First-principles data

| formula | symmetry | system | functional | remark | net spin within the atom's Voronoi cell [electrons] |
|---|---|---|---|---|---|
| o-hafnium oxide | Pca21, No. 29 | Y(Hf)-Zr(Hf) associate, charge 0, spin 1/2, about C1 symmetry, nucleus: Zr with 7 O at 2.04 to 2.25 Å, part of the defect, 4.38 Å from the atom with the most spin | DD-PBE0 on HSE06 geometries | the electron may be partly the host's own | 0.000 |
| zinc-blende silicon carbide | - | Fe(Si) center, 3C polytype, charge +2, spin 1, about Td symmetry, nucleus: Si with 4 C at 1.88 to 1.89 Å, 5.34 Å from the atom with the most spin, mean of 12 alike | DD-PBE0 on HSE06 geometries | may be spin-contaminated | 0.000 |